{"formula": "TiN(111) with NH adsorbed at full coverage in the would-be N positions of the next layer", "case": "tricarbonyl(2,3-dimethylbutadiene)ruthenium adsorbed, slab cell with a surface area of 0.93 nm²", "xc": "rev-vdW-DF2//r2SCAN+rVV10", "remark": "not checked against measurements", "molecular adsorption energy (negative if bound) [eV]": -0.55}